Calculations on a C atom (in C8H20N2Si; bonded to N and 3 C; C-N 1.49 Å, C-C 1.53 Å) of reacted SiH2(NHtBu)2 (split into C8H20N2Si (on Ir) and 2 × H (on Ir)) on bare Ir(111) (coverage 0.63 per nm²) with r2SCAN+rVV10 (remark: other products may be lower) yield a z coordinate relative to the highest non-hydrogen atom of the slab without adsorbate of 4.1 Å.